crystal & space group & case & theory & remark & result \\
\hline
zinc-blende GaP & #216 & complex formed by substitutional titanium on the gallium site and a missing gallium atom ($\mathrm{Ti_{Ga}}$–$\mathrm{V_{Ga}}$), at the lowest point of the migration energy curve & DFT-PBEsol & not checked against measurements & relaxation volume in charge state -2 with the Fermi level at the valence band maximum -11.9 Å³; defect relaxation volume in charge state -2 at E$_{F}$ = E$_{CBM}$ -5.2 Å³ \\
adsorption structure of HfCl$_{4}$ on bare, non-hydroxylated α-Al$_{2}$O$_{3}$(1-102) & - & intact molecule, surface coverage 0.82 nm^-2 & r²SCAN+rVV10 & - & net atoms-in-molecules (Bader) charge on the adsorbate -0.29 e; shift in the local vacuum level above the surface upon adsorption 1.00 eV \\
atomic H adsorbed on Al/Ir-terminated IrAl(110) precovered with 3.9 Al per nm² & - & 1.02 nm² cell & r²SCAN+rVV10//rev-vdW-DF2 & the same calculation in rev-vdW-DF2 missed its lab check on clean surfaces & formation energy with H$_{2}$(g) as the reference state -0.77 eV; shift in adsorption energy vs. the clean surface (positive if weaker) -0.03 eV \\
gas-phase reaction Mo(O)HBr2 → MoOBr + HBr & - & - & transition-state theory on r²SCAN-D4//PBE0-D3(BJ) & not checked against measurements; the saddle lies below the separated products; the products need a change of spin & log10 of the high-pressure-limit rate constant in s⁻¹ at 200 °C -13.2; log10 of the high-pressure-limit rate constant in s⁻¹ at 300 °C -8.5; log10 of the high-pressure-limit rate constant in s⁻¹ at 400 °C -5.2 \\
c-BN & - & substitutional phosphorus on the boron site ($\mathrm{P_{B}}$), 1E20 defects/cc, defect charge +2, free-carrier scattering off & HSE06 (partly with r²SCAN force constants) + T-matrix and Boltzmann transport & the same calculation in r2SCAN missed its lab check on dopants that give free carriers & mean phonon-defect scattering rate τ⁻¹ at 3 THz from the mass perturbation V$_{M}$ alone 0.059 ns⁻¹; mean phonon-defect scattering rate τ⁻¹ at 4 THz from the mass perturbation V$_{M}$ alone 0.20 ns⁻¹; mean phonon-defect scattering rate τ⁻¹ at 6 THz from the mass perturbation V$_{M}$ alone 1.3 ns⁻¹; mean phonon-defect scattering rate τ⁻¹ at 8 THz from the mass perturbation V$_{M}$ alone 6.3 ns⁻¹; mean phonon-defect scattering rate τ⁻¹ at 12 THz from the mass perturbation V$_{M}$ alone 100 ns⁻¹; mean phonon-defect scattering rate τ⁻¹ at 16 THz from the mass perturbation V$_{M}$ alone 85 ns⁻¹ \\
MoSi$_{2}$ & #139 & nitrogen on the silicon sublattice at the (110) stacking fault, 1/4[1-11] translation across the fault plane & PBEsol on r²SCAN geometries & not checked against measurements; a lower structure may be missing & segregation energy at the site closest to the fault plane (negative = bound) -0.002 eV; minimum segregation energy among sites near the fault, negative if attractive -0.273 eV \\
Si(001) surface covered with Si$_{4}$O$_{5}$N$_{2}$ & - & Si dangling bond (backed by three Si, a centre of the Pb family) with added H near the interface, 0.9 Å deep in Si, measured from interface 1 & DFT-HSE06 & one site in one model; a lower structure may be missing; this method missed its lab check & passivation reaction energy ΔE$_{r}$ (products minus reactants, H$_{2}$ molecules as the atom reservoir, E$_{F}$ at mid-gap of Si) -0.93 eV \\
gas-phase dissociative ionization e⁻ + Al(OMe)2 → Al(OMe)⁺ + OCH3 + 2 e⁻ & - & - & ωB97M-V//ωB97X-D3(BJ) & not checked against measurements & thermodynamic energy threshold E$_{thr}$ at 0 K 11.31 eV \\
TiSi & #62 & freestanding 0.82-nm-diameter nanowire oriented along the [001] direction, 18 atoms per unit cell, composition Ti$_{9}$Si$_{9}$ & DFT-r2SCAN & this method missed its lab check on elements' work functions; magnetic here, unlike the bulk, perhaps spuriously & WF 4.13 eV \\
m-HfO$_{2}$ & - & ruthenium in an interstitial position ($\mathrm{Ru_{i}}$), charge +3, spin 1/2, about Ci symmetry, nucleus: Hf with 7 O at 2.03 to 2.22 Å, 3.83 Å from the atom with the most spin, mean of 2 alike & r²SCAN on HSE06 geometries & - & ∫(ρ↑ − ρ↓) dV over the atom's Voronoi cell 0.004 electrons \\
Ag$_{4}$Sc & #87 & crystal structure from r2SCAN & LAK & - & v$_{F}$ (Fermi-surface average) 6.32 ×10⁵ m/s \\
elementary step HI(ads) + Br(ads) → HBr(ads) + I(ads) on Mo(110) & - & - & harmonic transition-state theory on rev-vdW-DF2 & this method missed its lab check on barriers & log10 of the forward rate constant in site⁻¹ s⁻¹ at 200 °C and unit coverages 10.8; log10 of the forward rate constant in site⁻¹ s⁻¹ at 300 °C and unit coverages 11.1; log10 of the forward rate constant in site⁻¹ s⁻¹ at 400 °C and unit coverages 11.3; base-10 logarithm of the per-site reverse rate constant in s⁻¹ at 300 °C and unit coverages 11.9 \\